Task: estimate the HSE06 result for the (11-20) surface of SnPd3Mg2 [P-3m1, #164] (11.3 Å thick film).
Answer: density of states N(E) averaged over approximately E_F ± 0.2 eV 0.314 states/eV per atom